DFT results

Y4SiGeS2 (space group Cmmm) by DFT-r2SCAN -> ΔH_f -1.69 eV per atom